Calculated properties

formula & space group & system & method & remark & result \\
\hline
amorphous In-Ga-Zn oxide (In:Ga:Zn = 3:1:1) & - & In atom (bonded to 5 O; 2.95 Å from the defect) at interstitial H (charge -1; as a hydroxyl; nearest metals Zn at 2.5 Å, In at 2.6 Å, In at 2.6 Å, Ga at 2.6 Å and In at 2.9 Å) & r²SCAN & not checked against measurements; a learned potential made the glass; metals trap two of the electrons, and in HSE06 such forms are almost never as stable as charge +1; includes a lasting rearrangement of the glass; without the cell's charged background, about 0.2 eV higher per unit of positive charge; with the core hole its sign may differ & In 1s XPS binding energy shift (initial-state approximation) referenced to the mean of all In sites in the defect-free film 0.06 eV; In 1s BE shift (initial state only, same atom, defective minus pristine) 0.11 eV \\
monoclinic hafnium oxide & P2$_1$/c & F$_{\mathrm{O}}$-Ba$_{\mathrm{Hf}}$ associate, charge -1, on the O site with 3 Hf at 2.04 to 2.14 Å, atom: Ba with 6 O at 2.36 to 2.60 Å and 1 F at 2.42 Å, part of the defect & r²SCAN ΔSCF & such values missed their lab check, which had only other elements & Ba 3d XPS chemical shift vs. Ba on the Hf site (q = -2) 0.51 eV; initial-state component of the Ba 3d XPS chemical shift, referenced to barium substituting for hafnium in the -2 charge state 0.46 eV; final-state screening term in ΔE$_B$(Ba 3d) relative to Ba_Hf(q = -2) 0.05 eV \\
reaction Rh(CH2CHCHCH2)(Cp)* + O* → Rh(CH2CHCHCH2)* + cyclo[CH(O)CHCHCHCH]* on Rh(211) & - & - & harmonic transition-state theory on RPBE//rev-vdW-DF2 & the path may rise further; a much lower path may exist; only an estimate, as no saddle converged & log10 of the site-normalized forward rate constant in s⁻¹ at unit coverages, 200 °C -19.7; log10 of the site-normalized forward rate constant in s⁻¹ at unit coverages, 300 °C -14.2; log10 of the site-normalized forward rate constant in s⁻¹ at unit coverages, 400 °C -10.4; log₁₀(k_−1/s⁻¹), reverse step, per site with θ = 1 for each reacting adsorbate, T = 300 °C -18.2 \\
the gas-phase dissociation Hf(OMe)4(thf) → Hf(OMe)3(thf) + OCH3 & - & thf: tetrahydrofuran & PBE0-D3(BJ)//ωB97X-D3(BJ) & not checked against measurements & BDE at 0 K 4.85 eV \\
tungsten carbide & P$\bar{6}$m2 & Rh$_{\mathrm{W}}$ center, chemical potentials bounded by the elemental phases or spontaneous vacancy formation, competing compounds not considered & r²SCAN & not checked against measurements & Rh impurity formation energy in the W-rich limit, referenced to bulk Rh 2.18 eV; Rh impurity formation energy in the C-rich limit, referenced to bulk Rh 1.72 eV \\
Cl on O's site in amorphous In-Zn oxide (In:Zn = 1:3) & - & - & DD-PBE0 & a learned potential made the glass; not checked against measurements; a lower hop is often missed; one hop doesn't show how mobile it is & σ(E$_a$) over sites, lowest single hop of Cl, q = +1 0.84 eV \\
reaction Ti(N(CH3)2)2Cl2* + H* → Ti(N(CH3)2)2Cl* + HCl* on Si-terminated C49-TiSi2(021) (axes a < c < b) & - & - & r²SCAN+rVV10//rev-vdW-DF2 & the same calculation in rev-vdW-DF2 missed its lab check & ΔE‡ from the separately adsorbed reactants 1.58 eV \\
aqueous reaction H2O2 + H16GeOSi9 (SMILES [OH][Ge]12[SiH2][SiH]3[SiH2][SiH]([SiH2][SiH]([SiH2]3)[SiH2]1)[SiH2]2) → H2O + H16GeO2Si9 (SMILES [OH][Ge]12[O][SiH2][SiH]3[SiH2][SiH]([SiH2][SiH]([SiH2]3)[SiH2]1)[SiH2]2) & - & 1 M undissociated species in pure water, implicit solvent only & ωB97M-V/C-PCM//B3LYP-D4 & checked against only a few measurements & Δ$_r$G(25 °C) -421.9 kJ/mol \\
an O vacancy with added H near the interface of SiO2 on Si0.75Ge0.25(001) strained to Si & - & 0.4 Å into the amorphous SiO2 from interface 1 & r²SCAN & one site in one model; its depth differs with its charge; the same calculation in HSE06 missed its lab check & defect transition level (+1/0) above E$_V$ of Si$_{0.75}$Ge$_{0.25}$ 0.08 eV \\
Si-Si bond cleavage in SiH(SiH$_3$)$_2$-SiH$_3$ (a cluster model of silicon) by HF$_2$⁻ in aqueous solution & - & no further explicit waters, etchant at 1 mol/L, direct path with no adduct & ωB97M-V/C-PCM//B3LYP-D4 & this method missed its lab check; the change with temperature is unreliable; B3LYP-D4 and ωB97M-V disagree, so the saddle may be misplaced; a lower path may exist; with so few waters the barrier may be far off & lg(k/s⁻¹) per bond from Eyring theory at 80 °C and c(etchant) = 1 mol/L -0.5 \\
gaseous MoO2Cl(OiPr) & - & name: chloro(isopropoxo)dioxomolybdenum & binary-encounter-Bethe (BEB) theory on G0W0 levels//ωB97X-D3(BJ) & not checked against measurements & electron-impact ionization rate constant (Maxwellian EEDF, T$_e$ = 2 eV) 2.4e-16 m³/s; electron-impact ionization rate constant (Maxwellian EEDF, T$_e$ = 3 eV) 2.6e-15 m³/s; electron-impact ionization rate constant (Maxwellian EEDF, T$_e$ = 5 eV) 2.1e-14 m³/s; electron-impact ionization rate constant (Maxwellian EEDF, T$_e$ = 10 eV) 1.2e-13 m³/s \\
wurtzite GaN & P63mc & Sr on Ga's site, charge 0, spin 1/2, about Cs symmetry & DD-PBE0 on HSE06 geometries & - & net unpaired spin on all gallium atoms combined -0.02 electrons; net unpaired spin on all nitrogen atoms combined 0.97 electrons; net unpaired spin on all strontium atoms combined 0.05 electrons \\
amorphous In-Ga-O with In:Ga = 2:1 & - & In atom (bonded to 6 O at 2.05 to 2.32 Å), defect-free, melt-quenched sample 6 & r²SCAN & such values missed their lab check, which had only other elements; a learned potential made the glass; the sign means little, as η is near 1 & ¹¹⁵In quadrupolar coupling constant C_Q 287 MHz; η (EFG) 0.95 \\
amorphous In-Ga-O with In:Ga = 1:5 & - & H atom (of a hydroxyl; nearest O at 0.980 and 1.73 Å; its O has Ga at 2.10 Å (which has 6 O), In at 2.13 Å (6 O), In at 2.33 Å (5 O)) at interstitial H (charge +1; as a hydroxyl; nearest metals Ga at 2.3 Å, In at 2.4 Å, Ga at 2.5 Å, In at 2.7 Å and Ga at 2.8 Å) & r²SCAN & such values missed their lab check, which had only other elements; a learned potential made the glass & ²H quadrupole coupling constant C_Q 0.236 MHz; η (EFG) 0.13 \\
amorphous In-Ga-Zn-O (In:Ga:Zn = 2:1:3) & - & Zn atom (bonded to 4 O; 3.06 Å from the defect) at interstitial H (charge -1; as a hydroxyl; nearest metals Zn at 2.4 Å, Ga at 2.4 Å, In at 2.6 Å, In at 2.8 Å and Zn at 3.0 Å) & r²SCAN & not checked against measurements; a learned potential made the glass; metals trap two of the electrons, and in HSE06 such forms are almost never as stable as charge +1; without the cell's charged background, about 0.2 eV higher per unit of positive charge; with the core hole its sign may differ & Zn 1s XPS binding energy shift (initial-state approximation) referenced to the mean of all Zn sites in the defect-free film 0.46 eV; Zn 1s BE shift (initial state only, same atom, defective minus pristine) 0.16 eV \\
zinc blende gallium arsenide & - & Pd$_{\mathrm{i}}$ center, minimum-energy geometry along the jump path & r²SCAN & a rival form or path lies close; this method missed its lab check & lowest principal elastic dipole moment at charge 0 (positive sign: defect expands the lattice) 6.1 eV; middle principal value of the elastic dipole tensor P$_{ij}$ at q = 0 (positive = expands the crystal) 7.3 eV; elastic dipole tensor, max. principal value (q = 0, > 0 for expansion) 7.3 eV \\
monoclinic P21/c Hf$_{0.5}$Zr$_{0.5}$O$_2$ (001) sandwiched between N-terminated TiN(111) electrodes under short-circuit conditions & - & 8 cation planes thick, ordered alloy, clamped to the polar phase's lattice, twofold axis a along the polar phase's long axis, rock-salt TiN strained to fit the film, abrupt single-domain model & r²SCAN+rVV10 & not checked against measurements & minimum principal strain of the electrode matched to the film (tensile positive) 1.2 %; higher principal epitaxial strain of the electrode on the film (tensile positive) 1.4 % \\
TiO$_2$(101) (anatase, clean surface) & - & surface Ti atom (bonded to 5 O, and to N of the adsorbate; 0.7 Å below the adsorbate-free surface's top heavy atom; one of 2 alike) beside intact adsorbed SiMe2(NMe2)2, θ = 0.86 nm⁻² & r²SCAN ΔSCF on r²SCAN+rVV10 geometries & its lab check passed, but had no case like this; its calibration, in a metal, may not carry over; less sure, as electrons probably drifted into a level that the hole pulls down; less sure for a transition metal in a compound & E$_B$(Ti 2p3/2) (adsorbate-free surface E$_{vac}$ = 0, calibrated to one experimental line) 463.29 eV \\
gaseous CoCp(chd) & - & name: (1,3-cyclohexadiene)(cyclopentadienyl)cobalt & G0W0@ωB97X-D3(BJ)//ωB97X-D3(BJ) & not checked against measurements & BE of occupied level 7 (levels counted from the highest, degeneracies grouped) 9.2 eV; BE of occupied level 8 (levels counted from the highest, degeneracies grouped) 10.8 eV; BE of occupied level 9 (levels counted from the highest, degeneracies grouped) 11.6 eV; BE of occupied level 10 (levels counted from the highest, degeneracies grouped) 12.3 eV; BE of occupied level 11 (levels counted from the highest, degeneracies grouped) 13.0 eV; BE of occupied level 12 (levels counted from the highest, degeneracies grouped) 13.4 eV \\
amorphous In-Ga-Zn-O (In:Ga:Zn = 1:4:1) & - & O atom (bonded to 1 In and 2 Ga; to 3 Ga without the defect; 2.56 Å from the defect) at interstitial H (charge -1; as H on metal; nearest metals Ga at 1.7 Å, Zn at 1.9 Å, Ga at 2.5 Å, Ga at 2.6 Å and Ga at 3.2 Å) & HSE06 on r²SCAN geometries & such values missed their lab check; a learned potential made the glass; usually not the lowest form at this charge & nuclear quadrupole coupling constant C_Q of ¹⁷O 5.44 MHz \\
third transition state (TS3) in the mechanism by which H$_3$PO$_4$ breaks the Si–O bond of Si(OH)F$_2$-OSiH$_3$ (a cluster representing SiO$_2$) in water & - & 6 further explicit waters, etchant at 1 mol/L, associative path; at this point: Si-O breaks & B3LYP-D4/C-PCM & - & distance between the central Si and the leaving O 2.228 angstrom; imag. freq. (abs. value) 135 1/cm \\
amorphous In-Zn-O with In:Zn = 2:1 & - & Zn atom (bonded to 4 O; 2.96 Å from the defect) at an O vacancy holding two H (charge +2; as one H on metal and a hydroxyl; the missing O was bonded to 1 In and 2 Zn; nearest metals Zn at 1.7 Å, In at 2.1 Å, Zn at 2.5 Å, In at 3.4 Å and In at 3.5 Å) & LAK on r²SCAN geometries & such values missed their lab check; a learned potential made the glass & C_Q(⁶⁷Zn) -26.9 MHz \\
gaseous W(CO)5(CNMe)⁻ & - & doublet, in loosely held pieces, anion of: pentacarbonyl(methyl isocyanide)tungsten & ωB97X-D3(BJ) & - & Hirshfeld charge q(W) -0.05 e; Hirshfeld spin population ρ$_{spin}$(W) 0.35 \\
gas-phase dissociative ionization e⁻ + La(NMe2)3 → La(NMe2)2 + NMe2⁺ (rearranged) + 2 e⁻ & - & - & r²SCAN-D4//ωB97X-D3(BJ) & not checked against measurements & thermodynamic threshold energy at 0 K 9.14 eV \\